First-principles data

DFT (r2SCAN) gives copper at the Σ11 (332)[1-10] symmetric tilt boundary of body-centered cubic Mo (solute on the Mo site 3.8 Å away from the interface plane, boundary area of 0.93 nm² per solute atom) (remark: this method missed its lab check) a solute segregation energy, referenced to a substitutional site in bulk Mo (negative values favour segregation) of -0.13 eV.